We ran r2SCAN on K2Cr3S4 (Cm) and found that its volume is 24.0 Å3/atom.
We ran r2SCAN on AsSeS (I2_12_12_1) and found that its volume is 30.5 Å3/atom.
When Cs2CoVCl6 (Pmma) is calculated with r²SCAN+U+rVV10, the volume is 26.6 Å3/atom.
We ran r2SCAN on RbLiLu2Te4 (R-3m) and found that its volume is 32.0 Å3/atom.
When Cs3Sn3Bi (R3c) is calculated with r²SCAN+rVV10, the volume is 47.4 Å3/atom.
When SrNi4Ge3 (P4/mmm) is calculated with r2SCAN, the volume is 15.8 Å3/atom.
We ran HSE06 on cesium strontium bromide (P4/mbm) and found that its volume is 41.8 Å3/atom.
When RbCuF4 (Pmmn) is calculated with r2SCAN, the volume is 14.3 Å3/atom.